Calculated properties

[r2SCAN meta-GGA] GaSr3O2 (Pmmn): volumetric mass density = 4.68 g/cm³, ΔE vs. competing phases = 52 meV atom⁻¹, cohesive energy (E_coh) = 4.42 eV/atom, D(E_F) = 0.19 per eV per atom
[r2SCAN meta-GGA] α-molybdenum trioxide (Pnma), non-spin-polarized: volumetric mass density = 4.60 g/cm³, cohesive energy (E_coh) = 5.58 eV/atom; vs experimental value: MoO3 (Pnma): density = 4.69 g/cm³ (298 K); MoO3 (rhombic, Pnma): cohesive energy = 5.5367 eV per atom (0 K)
[r2SCAN meta-GGA] ZrSi2O6 (C2/c): volumetric mass density = 3.50 g/cm³, ΔE vs. competing phases = 58 meV atom⁻¹, cohesive energy (E_coh) = 6.77 eV/atom
[r2SCAN+rVV10] Mg3AgSb3 (P3m1): volumetric mass density = 5.11 g/cm³, ΔE vs. competing phases = 111 meV atom⁻¹, cohesive energy (E_coh) = 2.67 eV/atom, D(E_F) = 0.31 per eV per atom
[r2SCAN meta-GGA] AlMn3B (Pm-3m): volumetric mass density = 5.16 g/cm³, cohesive energy (E_coh) = 4.07 eV/atom, D(E_F) = 0.439 per eV per atom
[r2SCAN+U] V2AlO4 (Cm): volumetric mass density = 4.54 g/cm³, ΔE vs. competing phases = -49 meV atom⁻¹
[r2SCAN+rVV10] BaTeO6S (P21/c): volumetric mass density = 4.68 g/cm³, ΔE vs. competing phases = 40 meV atom⁻¹, cohesive energy (E_coh) = 4.78 eV/atom
[r2SCAN+rVV10] Bi2Ge2S5 (P21/m): volumetric mass density = 5.90 g/cm³, ΔE vs. competing phases = 62 meV atom⁻¹, cohesive energy (E_coh) = 3.50 eV/atom
[r2SCAN meta-GGA] LiZnCo4Mo2N8 (P-42m): volumetric mass density = 5.58 g/cm³, ΔE vs. competing phases = 143 meV atom⁻¹, cohesive energy (E_coh) = 4.65 eV/atom, D(E_F) = 0.38 per eV per atom
[r2SCAN meta-GGA] MoCu4O5 (P4mm), non-spin-polarized: volumetric mass density = 4.57 g/cm³, cohesive energy (E_coh) = 4.54 eV/atom, D(E_F) = 0.133 per eV per atom
[r2SCAN meta-GGA] lithium ozonide (LiO3) (Imm2): volumetric mass density = 2.33 g/cm³, ΔE vs. competing phases = 123 meV atom⁻¹, cohesive energy (E_coh) = 3.16 eV/atom
[r2SCAN meta-GGA] NbGaO3 (C2/m): volumetric mass density = 6.02 g/cm³, ΔE vs. competing phases = 90 meV atom⁻¹, cohesive energy (E_coh) = 5.85 eV/atom
[r2SCAN+D4] C15H7N5Se (P21): volumetric mass density = 1.88 g/cm³, ΔE vs. competing phases = 285 meV atom⁻¹
[r2SCAN+rVV10] Zn2MnP2 (P-4m2): volumetric mass density = 4.69 g/cm³, cohesive energy (E_coh) = 3.15 eV/atom
[r2SCAN meta-GGA] MnCoNaRbSe3 (P21/c): volumetric mass density = 4.17 g/cm³, ΔE vs. competing phases = 43 meV atom⁻¹, cohesive energy (E_coh) = 3.44 eV/atom
[r2SCAN meta-GGA] Mg3La2Ge3 (C2/m): volumetric mass density = 4.69 g/cm³, ΔE vs. competing phases = 26 meV atom⁻¹, cohesive energy (E_coh) = 3.76 eV/atom, D(E_F) = 0.09 per eV per atom
[r2SCAN meta-GGA] β-lead fluoride: volumetric mass density = 7.84 g/cm³, ΔE vs. competing phases = -196 meV atom⁻¹, cohesive energy (E_coh) = 4.08 eV/atom; vs experimental value: density = 7.76 g/cm³ (fluorite, 298 K, X-ray density); PbF2 (phase not stated): cohesive energy = 3.51 eV per atom (heats of formation)
[r2SCAN+U] MnCuNaGeO4 (Pc): volumetric mass density = 4.43 g/cm³, ΔE vs. competing phases = 71 meV atom⁻¹
[r2SCAN meta-GGA] Ir2SrO5 (P42/mnm): volumetric mass density = 9.29 g/cm³, ΔE vs. competing phases = 89 meV atom⁻¹, cohesive energy (E_coh) = 5.20 eV/atom, D(E_F) = 0.40 per eV per atom
[r2SCAN+rVV10] ZrMn3S5 (Cm): volumetric mass density = 3.74 g/cm³, ΔE vs. competing phases = 55 meV atom⁻¹, cohesive energy (E_coh) = 4.81 eV/atom
[r2SCAN+rVV10] BeFeS4C4N4 (P2/m): volumetric mass density = 2.42 g/cm³, ΔE vs. competing phases = 364 meV atom⁻¹, cohesive energy (E_coh) = 5.02 eV/atom
[r2SCAN meta-GGA] tetragonal CoBaS2 (P4/nmm): volumetric mass density = 4.69 g/cm³, cohesive energy (E_coh) = 4.58 eV/atom, D(E_F) = 0.197 per eV per atom
[r2SCAN+rVV10] AlIrFe (C2/m): volumetric mass density = 11.63 g/cm³, cohesive energy (E_coh) = 5.98 eV/atom, D(E_F) = 0.26 per eV per atom
[r2SCAN+rVV10] PtY2Se5 (Pbam): volumetric mass density = 7.20 g/cm³